{"compound": "La2Ni7", "space_group": "R-3m", "method": "r2SCAN meta-GGA", "formation energy per atom [eV atom⁻¹]": -0.26, "measured": "La2Ni7 (P63/mmc): formation enthalpy = -216 kJ/mol, or -0.249 eV/atom"}
{"compound": "ZrFe4Au", "space_group": "F-43m, #216", "method": "r2SCAN meta-GGA", "formation energy per atom [eV atom⁻¹]": -0.15}
{"compound": "Li2Sb(CO3)(PO4)", "space_group": "P21/m, #11", "method": "r2SCAN meta-GGA", "formation energy per atom [eV atom⁻¹]": -1.98}
{"compound": "ordered Mg0.25Zn0.75Pd", "space_group": "P4/mmm, #123", "method": "r2SCAN meta-GGA", "formation energy per atom [eV atom⁻¹]": -0.63}
{"compound": "La2Rh4GaSn3", "space_group": "P-4m2", "method": "r2SCAN meta-GGA", "formation energy per atom [eV atom⁻¹]": -0.81}
{"compound": "NbRuSi", "space_group": "Pnma, #62", "method": "r2SCAN meta-GGA", "formation energy per atom [eV atom⁻¹]": -0.73}
{"compound": "NaAm3TaO6", "space_group": "R-3c, #167", "method": "r2SCAN meta-GGA", "formation energy per atom [eV atom⁻¹]": -2.87}
{"compound": "Y2Pd3AuSi4", "space_group": "P-4m2, #115", "method": "r2SCAN meta-GGA", "formation energy per atom [eV atom⁻¹]": -0.89}
{"compound": "Cs2BeGeO4", "space_group": "Fddd", "method": "r2SCAN meta-GGA", "formation energy per atom [eV atom⁻¹]": -2.09}
{"compound": "Zr3NbC4", "space_group": "Cmmm, #65", "method": "r2SCAN meta-GGA", "formation energy per atom [eV atom⁻¹]": -0.93}
{"compound": "YIr2AlB", "space_group": "Cmcm", "method": "r2SCAN meta-GGA", "formation energy per atom [eV atom⁻¹]": -0.88}
{"compound": "TiTaVIr", "space_group": "Pmmm, #47", "method": "r2SCAN meta-GGA", "formation energy per atom [eV atom⁻¹]": -0.53}
{"compound": "TiPd2Zn", "space_group": "Pmmn", "method": "r2SCAN meta-GGA", "formation energy per atom [eV atom⁻¹]": -0.62}
{"compound": "Fr2RbScBr6", "space_group": "Fm-3m, #225", "method": "r²SCAN+rVV10", "formation energy per atom [eV atom⁻¹]": -2.01}
{"compound": "Fe2InBr6Cl2", "space_group": "P1, #1", "method": "r²SCAN+U+rVV10", "formation energy per atom [eV atom⁻¹]": -0.80}
{"compound": "Ca2Sb2O7", "space_group": "Imma", "method": "r2SCAN meta-GGA", "formation energy per atom [eV atom⁻¹]": -2.36}
{"compound": "TiNiAl", "space_group": "P-62m", "method": "r2SCAN meta-GGA", "formation energy per atom [eV atom⁻¹]": -0.58}
{"compound": "C13H8F2N4S", "space_group": "C2/c, #15", "method": "r²SCAN+rVV10", "formation energy per atom [eV atom⁻¹]": -0.01}
{"compound": "Sr2NpMoO6", "space_group": "P21/c, #14", "method": "r²SCAN+U", "formation energy per atom [eV atom⁻¹]": -3.01}
{"compound": "Rb3MnSc2Se6", "space_group": "C2/m, #12", "method": "r²SCAN+rVV10", "formation energy per atom [eV atom⁻¹]": -1.56}
{"compound": "C25H32F6NO2PRu", "space_group": "P1, #1", "method": "r²SCAN+rVV10", "formation energy per atom [eV atom⁻¹]": -0.44}
{"compound": "C11H11BrN2O2", "space_group": "P21, #4", "method": "r²SCAN+rVV10", "formation energy per atom [eV atom⁻¹]": -0.10}
{"compound": "Rb2KCdH5", "space_group": "I4/mcm, #140", "method": "r2SCAN meta-GGA", "formation energy per atom [eV atom⁻¹]": -0.24}
{"compound": "Rh2PdZn9", "space_group": "P4/mmm, #123", "method": "r2SCAN meta-GGA", "formation energy per atom [eV atom⁻¹]": -0.36}
{"compound": "Ba3Pt2Ag2Zn4", "space_group": "P-3m1, #164", "method": "r2SCAN meta-GGA", "formation energy per atom [eV atom⁻¹]": -0.41}
{"compound": "Ra2NiN2", "space_group": "I4/mmm, #139", "method": "r2SCAN meta-GGA", "formation energy per atom [eV atom⁻¹]": -0.46}
{"compound": "CaAl2Si3O10·3H2O", "space_group": "Cc, #9", "method": "r2SCAN meta-GGA", "formation energy per atom [eV atom⁻¹]": -2.43, "measured": "formation enthalpy = -6049 kJ/mol for CaAl2Si3O10(H2O)3 (scolecite, 298.15 K)"}
{"compound": "Ba2MnNbS6", "space_group": "R-3m", "method": "r2SCAN meta-GGA", "formation energy per atom [eV atom⁻¹]": -1.59}
{"compound": "Sc5RuIn4", "space_group": "P4/mmm", "method": "r2SCAN meta-GGA", "formation energy per atom [eV atom⁻¹]": -0.59}
{"compound": "BaMg2Sn2O7", "space_group": "I4/mmm, #139", "method": "r2SCAN meta-GGA", "formation energy per atom [eV atom⁻¹]": -2.45}
{"compound": "Ba6AsP2N", "space_group": "P21/c", "method": "r²SCAN+rVV10", "formation energy per atom [eV atom⁻¹]": -1.08}
{"compound": "CsGaF4", "space_group": "P4/mmm, #123", "method": "r2SCAN meta-GGA", "formation energy per atom [eV atom⁻¹]": -3.02}